Simulation summary

trigonal Cl6 Pb1 Sb1 Tl1 (P-31c); r²SCAN+rVV10; calculated least direct gap with spin-orbit coupling: 2.50 eV
orthorhombic Ca$_3$BiP (calcium bismuth phosphide) (Pnma, orthorhombic); r²SCAN+rVV10; calculated least direct gap with spin-orbit coupling: 1.08 eV